Na₄Zr₅O₁₂ (P3̄m1) by hybrid DFT (HSE06) -> calculated bandgap 4.00 eV
Ca3Cu4Ga4 (I-43m) by DFT (r2SCAN) -> calculated bandgap 0.00 eV